1. PtNiSb4 in P2/m, (110) surface, 6.3 Å film: HSE06 (remark: doubtful: it includes the strain energy of another functional's geometry) surface energy per unit area 0.6 J/m²
2. NbVC(010) surface in Pnma, 8.9 Å film: PBEsol surface energy per unit area 3.3 J/m²
3. NiAuSn3 in P21/c, (100) surface, 13.1 Å film: LDA (remark: doubtful: it includes the strain energy of another functional's geometry) surface energy per unit area 0.7 J/m²
4. SnGe₄C(010) surface in Cm, 3.8 Å film: r2SCAN surface energy per unit area 0.7 J/m²
5. ScPdIn2 in Cmcm, (001) surface, 7.3 Å film: HSE12s (remark: doubtful: it includes the strain energy of another functional's geometry) surface energy per unit area 1.3 J/m²
6. ordered Sn₀.₅Ge₃.₅C(100) surface in I4̄m2, 7.4 Å film: LDA (remark: doubtful: it includes the strain energy of another functional's geometry) surface energy per unit area 0.9 J/m²
7. Zn2GaPN4 in I-4, (100) surface, 4.5 Å film: PET-MAD-S 1.6 (machine-learned potential) surface energy per unit area 2.5 J/m²
8. Zr₆Al₂P(101̄0) surface in P6̄2m, 6.5 Å film: PBEsol surface energy per unit area 2.0 J/m²
9. Sc3CuAl2 in P4/mmm, (101) surface, 15.3 Å film: HSE06 (remark: doubtful: it includes the strain energy of another functional's geometry) surface energy per unit area 1.6 J/m²
10. ZnO in Pnma, (100) surface, 19.8 Å film: r2SCAN+D3(BJ)-ATM surface energy per unit area 1.1 J/m²
11. Sr₂TiPtO₆(100) surface in I4/m, 5.5 Å film: r2SCAN surface energy per unit area 1.3 J/m²
12. HfTiNiSi2 in I-4m2, (100) surface, 3.8 Å film: PBEsol surface energy per unit area 1.8 J/m²
13. Zr2N2Te in P63/mmc, (11-20) surface, 5.5 Å film: PET-OMAD-S (machine-learned potential) surface energy per unit area 1.2 J/m²
14. ordered In₀.₅Ga₀.₅P(112̄0) surface in R3̄m, 9.9 Å film: WC (remark: doubtful: it includes the strain energy of another functional's geometry) surface energy per unit area 0.7 J/m²
15. RuIr₃(111) surface in Pm3̄m, 6.6 Å film: TM (remark: doubtful: it includes the strain energy of another functional's geometry) surface energy per unit area 3.0 J/m²
16. YScSe₂(112̄0) surface in R3m, 5.7 Å film: r2SCAN+SOC (remark: doubtful: it includes the strain energy of another functional's geometry) surface energy per unit area 1.0 J/m²
17. K₂SrZn₂S₄(010) surface in C2/m, 8.0 Å film: PBEsol surface energy per unit area 0.6 J/m²
18. TaMo(110) surface in I4/mmm, 4.8 Å film: r2SCAN surface energy per unit area 3.3 J/m²
19. Nb₅Cr₄Al(110) surface in P4/mmm, 8.8 Å film: SevenNet-0 (machine-learned potential) surface energy per unit area 2.6 J/m²
20. K₄CdBi₂(112̄0) surface in R3̄m, 15.2 Å film: PBEsol surface energy per unit area 0.2 J/m²
21. In₂AlN₂As(100) surface in Imm2, 5.5 Å film: r2SCAN surface energy per unit area 1.1 J/m²
22. BaI₄(010) surface in P1̄, 15.7 Å film: HSE06 (remark: doubtful: it includes the strain energy of another functional's geometry) surface energy per unit area 0.1 J/m²
23. Y₂GaTe(001) surface in Cmcm, 6.2 Å film: HSE06 (remark: doubtful: it includes the strain energy of another functional's geometry) surface energy per unit area 1.1 J/m²
24. Ba₃MgGe₂(010) surface in Ibam, 15.3 Å film: HSE12+SOC (remark: doubtful: it includes the strain energy of another functional's geometry) surface energy per unit area 0.4 J/m²